First-principles data

initially bare CoSi2(111), ending in a Si-Co-Si trilayer, after adsorbing 24.6 F per nm², A = 1.10 nm² per surface cell by r²SCAN+rVV10 (remark: a rebuilt layer, which a real surface needn't reach) → work function 7.05 eV, change in work function from the unmodified surface 1.72 eV
titanium mononitride (TiN) in Fm-3m, freestanding 2.99 nm (110) film, thickness of 20 atomic planes by r2SCAN meta-GGA (remark: this method missed its lab check on elements' work functions) → work function 3.00 eV
Ag in Fm-3m, free-standing 1.42 nm thick (111) film, 6 atomic layers by r2SCAN meta-GGA (remark: this method missed its lab check on elements' work functions) → work function 4.41 eV
Ru(10-11) slab with a CH3 adsorbate layer, lateral cell area: 0.93 nm² by rev-vdW-DF2 → work function (10.8 per nm²) 4.48 eV, mean Bader charge per adsorbate (10.8 per nm²) -0.26 e
an adlayer of dmap on Al-terminated θ-CuAl2(001), 1.46 nm² cell, dmap: 1-dimethylamino-2-propoxide by rev-vdW-DF2 → work function (0.7 per nm²) 2.97 eV, mean Bader charge per adsorbate (0.7 per nm²) -1.05 e, work function (1.4 per nm²) 2.22 eV, mean Bader charge per adsorbate (1.4 per nm²) -1.09 e, work function (2.1 per nm²) 2.09 eV, mean Bader charge per adsorbate (2.1 per nm²) -1.06 e
platinum (Pt) in Fm-3m, freestanding 1.18 nm (100) film, thickness of 6 atomic planes by RPBE on rescaled PBEsol geometries (remark: this method missed its lab check on elements' work functions) → work function 5.51 eV
atomic N adlayer on Si-terminated C54-TiSi2(111), lateral cell area: 1.36 nm² by rev-vdW-DF2 (remark: the surface itself rearranges) → work function (17.6 per nm²) 5.47 eV, mean Bader charge per adsorbate (17.6 per nm²) -1.99 e, work function (20.6 per nm²) 5.51 eV, mean Bader charge per adsorbate (20.6 per nm²) -2.03 e
CH-covered Si-terminated IrSi(011) (cell axes b < a < c), lateral cell area: 1.57 nm² by rev-vdW-DF2 → work function (0.6 per nm²) 4.88 eV, mean Bader charge per adsorbate (0.6 per nm²) -0.93 e